| Formula | Symmetry | Functional | Mean phonon frequency (Sr) [cm-1] | Mean phonon frequency (Fe) [cm-1] | Mean phonon frequency (U) [cm-1] | Mean phonon frequency (O) [cm-1] |
|---|---|---|---|---|---|---|
| Sr2FeUO6 | P21/c | r²SCAN+U | 129 | 196 | 172 | 358 |